Pd₂Mo in Cmcm, (100) surface, 8.2 Å film by MEAM (force field) -> γ_surf 1.87 J m⁻²
AgNiLaSi₂ in P4/nmm, (100) surface, 8.3 Å film by WC (remark: doubtful: it includes the strain energy of another functional's geometry) -> γ_surf 1.64 J m⁻²
Ni₂Ca in P6₃/mmc, (10-10) surface, 8.6 Å film by HSE06 -> WF 2.80 eV
In₄B₄P₂SbAs₅ in I-42m by PET-OMAD-S (machine-learned potential) -> volume per atom 20.1 Å³/atom
Ba3SrTaNbO9 in P3m1 by vdW-DF-C09 (remark: doubtful: it includes the strain energy of another functional's geometry) -> mixing energy relative to Ba₃SrNb₂O₉ and Ba₃SrTa₂O₉ in the P-3m1 structure 0.045 meV atom⁻¹
Al₄AgAu₃La₂ in P-4m2, neutral vacant La site, 30-atom cell by HSEsol -> D(E) averaged from about 0.4 eV below to about 0.4 eV above EF 0.426 states/eV per atom
Al₅V₄ in I4/mmm, substitutional Nb impurity at the vanadium site, 1 in 12 by HSE06 -> energy of substitution -0.17 eV
SnPd₅ in C2/m, (100) surface, 4.1 Å film by r2SCAN+SOC -> D(E) averaged from about 0.2 eV below to about 0.2 eV above EF 1.093 states/eV per atom
calcium diiodide in R-3m by LDA -> computed smallest direct gap 3.921 eV
ordered Cd₀.₅Hg₀.₅S in R3m, (11-20) surface, 4.1 Å film by r2SCAN -> γ_surf 0.29 J m⁻²
MoV in P4/nmm by r2SCAN+D3(BJ)+SOC -> D(E) averaged from about 0.2 eV below to about 0.2 eV above EF 0.754 states/eV per atom, Fermi-surface average of vF 5.585 10⁵ m/s
GaAlInN₃ in Pmn2₁ by PBEsol -> volume per atom 12.3 Å³/atom
Al₃VZr₂ in R-3m, neutral vacant Zr site, 24-atom cell, from the pure elements by LDA (remark: doubtful) -> E_f 3.13 eV
Ta₄N₅, (100)-oriented film, about 14 Å thick, with C for the outermost N by LDA -> WF 3.81 eV
InRh₂Y₂ in Immm, (010) surface, 5.8 Å film by WC (remark: doubtful: it includes the strain energy of another functional's geometry) -> γ_surf 1.59 J m⁻²
Au2BrI in P42cm, sheet, 1 layer by r2SCAN (remark: doubtful: it includes the strain energy of another functional's geometry) -> heat of formation -0.22 eV per atom